DFT results

K$_{2}$ZrB$_{2}$O$_{6}$ in R$\bar{3}$m; a calculation of effective masses (r²SCAN on HSE06's structure, without spin-orbit coupling); m$_{h}$* along the lightest direction: 1.24 m₀; m$_{h}$* along the heaviest direction: 49.03 m₀; vertical energy spacing from the valence band edge to the next band below: 0.38 eV; min[E$_{CB2}$(k) − E$_{CB1}$(k)] for k near the CBM (r2SCAN): 0.72 eV; minimum VB1–VB2 splitting over states near the VBM: 0.32 eV
NaCa2AgSb2 in Pmn21; a calculation of effective masses (r²SCAN on HSE06's structure, without spin-orbit coupling); m$_{h}$* along the lightest direction: 0.15 m₀; m$_{h}$* along the heaviest direction: 0.94 m₀; vertical energy spacing from the valence band edge to the next band below: 0.09 eV; minimum energy separation to the next conduction band for states near the CBM: 0.00 eV; minimum VB1–VB2 splitting over states near the VBM: 0.00 eV; larger of mean m$_{e}$* and mean m$_{h}$* at the r²SCAN level: 0.37 m₀